Calculated properties

crystal, functional, remark, "log10(k_max / s⁻¹) at 300 °C in 100 Pa N₂, with k_max an upper bound on the rate constant"
gas-phase reaction Al(CH2CHCH2)I2 → AlI2 + CH2CHCH2, a collision-limit estimate on ωB97M(2)//PBE0-D3(BJ) with Lindemann falloff, not checked against measurements, -5.9